Simulation summary

- TiZrPb₂O₆ [I4mm]: r²SCAN frequency of the most intense IR-active phonon 208 cm⁻¹, IR intensity of the most intense mode 5029 km/mol, sum of IR intensities 15369 km/mol, highest polar LO phonon frequency 809 cm⁻¹
- Mg₂AsO₄F [Cc]: r²SCAN frequency of the most intense IR-active phonon 826 cm⁻¹, IR intensity of the most intense mode 294 km/mol, sum of IR intensities 3819 km/mol, highest polar LO phonon frequency 933 cm⁻¹
- ilmenite-type CdGeO₃: r²SCAN frequency of the most intense IR-active phonon 454 cm⁻¹, IR intensity of the most intense mode 1697 km/mol, sum of IR intensities 3462 km/mol, highest polar LO phonon frequency 688 cm⁻¹
- Ga₂ZnO₄ [Imma]: r²SCAN frequency of the most intense IR-active phonon 335 cm⁻¹, IR intensity of the most intense mode 758 km/mol, sum of IR intensities 4506 km/mol, highest polar LO phonon frequency 722 cm⁻¹